Computed values

Ca₆RuGa₂ (P6̄2m) by r2SCAN -> μ_0M_s 0.014 T, spin polarization P at the Fermi energy -8 %
Rb₂PuF₇ (C2/c) by r2SCAN+U -> μ_0M_s 0.22 T
LaAmZr2O7 (Imma) by r2SCAN -> μ_0M_s 0.45 T
CsCuICl₆ (P1) by r2SCAN+rVV10 -> μ_0M_s 0.043 T
SrLaZn₂ (P4/mmm) by r2SCAN -> μ_0M_s 0.029 T, spin polarization P at the Fermi energy 3 %
Ba₄Y₂Cu₅PdO₁₄ (Pmmm) by r2SCAN -> μ_0M_s 0.024 T, spin polarization P at the Fermi energy -26 %
CuRh₃O₆ (R3) by r2SCAN -> μ_0M_s 0.23 T, spin polarization P at the Fermi energy -98 %
Mg₃HfFe₈ (R3m) by r2SCAN -> μ_0M_s 1.23 T, spin polarization P at the Fermi energy -52 %